Simulation summary

Compound	Space group	System	Functional	Remark	E$_{surf}$ [J m⁻²]
PtPd4Cu4	I4/mmm	(110) surface, 11.4 Å film	EAM (force field)	-	1.60
Ag$_{4}$Au$_{4}$Pd	I4/mmm	(001)-oriented surface, thickness t = 4.0 Å	DFT-HSE06	doubtful: it includes the strain energy of another functional's geometry	1.04
RuTa$_{5}$	C2/m	(100)-oriented surface, thickness t = 19.4 Å	DFT-PBEsol	-	3.41
Ti4GaC2S	P-6m2	(11-20) surface, 6.2 Å film	r2SCAN+D3(BJ)-ATM	-	2.62
Sr2P2O7	C2/m	(110) surface, 5.7 Å film	DFT-PBEsol	-	0.65
VTa$_{4}$Ge$_{3}$	I4/mcm	(100)-oriented surface, thickness t = 10.0 Å	DFT-HSE06	doubtful: it includes the strain energy of another functional's geometry	2.71
BaPo	Fm-3m	(110) surface, 7.5 Å film	DFT-r2SCAN	-	0.56
NiCo$_{3}$Fe$_{3}$	I4mm	(110)-oriented surface, thickness t = 8.7 Å	EAM (force field)	-	1.82
Nb2PtGa3	P63/mmc	(10-10) surface, 13.4 Å film	BEEF-vdW	doubtful: it includes the strain energy of another functional's geometry	1.63
Al$_{5}$V	P6$_{3}$22	(10$\bar{1}$0)-oriented surface, thickness t = 4.2 Å	r2SCAN+D3(BJ)	-	1.88
PtCo$_{4}$Ir	P$\bar{3}$m1	(10$\bar{1}$0)-oriented surface, thickness t = 11.3 Å	PET-OMat-S (machine-learned potential)	-	2.24
La2S3	C2/m	(010) surface, 12.6 Å film	HISS	doubtful: it includes the strain energy of another functional's geometry	0.43